Simulation summary

| compound | symmetry | functional | remark | alloy formation enthalpy from the P-62m parent compounds TiNiCd and TiNiSi [meV atom⁻¹] |
|---|---|---|---|---|
| Ti<sub>3</sub>Ni<sub>3</sub>Cd<sub>2</sub>Si | Amm2 | LDA | doubtful: it includes the strain energy of another functional's geometry | -31.94 |